DFT-r2SCAN gives a Zn atom (bonded to 4 O; to 3 O without the defect; 1.81 Å from the defect) at an O vacancy (charge 0; the missing O was bonded to 4 Zn; nearest metals Zn at 1.7 Å, Zn at 1.8 Å, Zn at 2.0 Å, Zn at 3.1 Å and Zn at 3.3 Å) in amorphous Ga-Zn mixed oxide with a molar Ga-to-Zn ratio of 1:2 (remark: such values missed their lab check; a learned potential made the glass) a QCC C_Q for Zn-67 of 26.0 MHz and a ηQ of 0.33. LAK on r²SCAN geometries gives a Zn atom (bonded to 4 O; 3.90 Å from the defect) (the higher in coupling of 2 such) at an O vacancy (charge 0; the missing O was bonded to 1 Ga and 3 Zn; nearest metals Zn at 1.4 Å, Zn at 1.8 Å, Zn at 2.1 Å, Ga at 2.2 Å and Ga at 3.5 Å) in amorphous Ga-Zn mixed oxide with a molar Ga-to-Zn ratio of 1:1 (remark: such values missed their lab check; a learned potential made the glass) a QCC C_Q for Zn-67 of 27.8 MHz. LAK on r²SCAN geometries predicts that a Zn atom (bonded to 6 O; 3.48 Å from the defect) at an O vacancy holding one H (charge -1; as H on metal; the missing O was bonded to 1 In and 2 Zn; nearest metals Zn at 1.8 Å, In at 1.9 Å, Zn at 1.9 Å, In at 3.1 Å and Ga at 3.5 Å) in amorphous In-Ga-Zn oxide (In:Ga:Zn = 3:1:2) (remark: such values missed their lab check; a learned potential made the glass; it may ionize in a larger cell; metals trap two of the electrons, and in HSE06 such forms are almost never as stable as charge +1; the sign means little, as η is near 1) has a QCC C_Q for Zn-67 of -9.4 MHz. DFT-r2SCAN gives a Zn atom (bonded to 4 O; 3.96 Å from the defect) at interstitial H (charge +1; as a hydroxyl; nearest metals Zn at 2.5 Å, Zn at 2.5 Å, In at 2.6 Å, Zn at 2.9 Å and Zn at 2.9 Å) in amorphous In-Zn mixed oxide with a molar In-to-Zn ratio of 1:1 (remark: such values missed their lab check; a learned potential made the glass) a QCC C_Q for Zn-67 of -26.2 MHz and a ηQ of 0.55. LAK on r²SCAN geometries gives a Zn atom (bonded to 4 O; 3.56 Å from the defect) at interstitial H (charge -1; as H on metal; nearest metals Zn at 1.7 Å, Zn at 1.8 Å, Zn at 2.8 Å, Zn at 3.3 Å and Zn at 3.4 Å) in amorphous Ga-Zn mixed oxide with a molar Ga-to-Zn ratio of 1:5 (remark: such values missed their lab check; a learned potential made the glass; usually not the lowest form at this charge) a QCC C_Q for Zn-67 of 26.4 MHz. LAK on r²SCAN geometries gives a Zn atom (bonded to 5 O at 2.02 to 2.16 Å) in amorphous Ga-Zn oxide (Ga:Zn = 5:1) (defect-free, quenched sample 7) (remark: such values missed their lab check; a learned potential made the glass) a QCC C_Q for Zn-67 of 26.0 MHz. LAK on r²SCAN geometries predicts that a Zn atom (bonded to 5 O; 3.21 Å from the defect) at an O vacancy holding one H (charge -1; as H on metal; the missing O was bonded to 1 In, 2 Ga and 1 Zn; nearest metals Ga at 1.5 Å, Zn at 1.7 Å, In at 2.4 Å, Ga at 2.5 Å and Ga at 2.9 Å) in amorphous-phase InGaZnO4 (remark: such values missed their lab check; a learned potential made the glass; it may ionize in a larger cell; metals trap two of the electrons, and in HSE06 such forms are almost never as stable as charge +1) has a QCC C_Q for Zn-67 of 16.9 MHz. LAK on r²SCAN geometries gives a Zn atom (bonded to 4 O; to 5 O without the defect; 3.73 Å from the defect) at an O vacancy (charge 0; the missing O was bonded to 3 In and 2 Zn; nearest metals Zn at 1.6 Å, In at 1.9 Å, In at 2.4 Å, Zn at 2.4 Å and In at 2.7 Å) in amorphous In-Zn oxide (In:Zn = 1:2) (remark: such values missed their lab check; a learned potential made the glass; includes a lasting rearrangement of the glass) a QCC C_Q for Zn-67 of 15.6 MHz. LAK on r²SCAN geometries gives a Zn atom (bonded to 4 O; 3.94 Å from the defect) at two interstitial H from a split H2 (charge 0; as one H on metal and a hydroxyl; the metals nearest to either H are Zn at 1.6 Å, Zn at 1.7 Å, Zn at 2.5 Å, Zn at 2.5 Å and In at 2.7 Å) in amorphous In-Zn mixed oxide with a molar In-to-Zn ratio of 1:3 (remark: such values missed their lab check; a learned potential made the glass; includes a lasting rearrangement of the glass) a QCC C_Q for Zn-67 of -19.4 MHz. LAK on r²SCAN geometries gives a Zn atom (bonded to 4 O at 1.89 to 2.01 Å) in amorphous In-Zn mixed oxide with a molar In-to-Zn ratio of 2:1 (defect-free, quenched sample 5) (remark: such values missed their lab check; a learned potential made the glass) a QCC C_Q for Zn-67 of 21.7 MHz. HSE06 on r²SCAN geometries predicts that a Zn atom (with a share of the trapped electrons; neighbours O at 2.00, 2.24 and 2.26 Å; H at 1.67 Å; nearest metal Zn at 2.46 Å; 1.67 Å from the defect) at an O vacancy with one H 2.7 Å away (charge -1; as H on metal; the missing O was bonded to 1 In and 3 Zn; the metals nearest to the vacant site are Zn at 1.6 Å, Zn at 1.8 Å, In at 2.0 Å, Zn at 2.2 Å and Zn at 3.1 Å) in amorphous In-Ga-Zn oxide (In:Ga:Zn = 5:1:6) (remark: such values missed their lab check; a learned potential made the glass; it may ionize in a larger cell; metals trap two of the electrons, and in HSE06 such forms are almost never as stable as charge +1) has a QCC C_Q for Zn-67 of 10.4 MHz and a ηQ of 0.61. HSE06 on r²SCAN geometries predicts that a Zn atom (bonded to 5 O; 3.74 Å from the defect) at an O vacancy (charge 0; the missing O was bonded to 2 Ga and 2 Zn; nearest metals Zn at 1.5 Å, Ga at 1.5 Å, Zn at 2.3 Å, Ga at 2.3 Å and Ga at 3.5 Å) in amorphous oxide with a metal composition of In:Ga:Zn = 1:3:2 (remark: such values missed their lab check; a learned potential made the glass) has a QCC C_Q for Zn-67 of 7.1 MHz.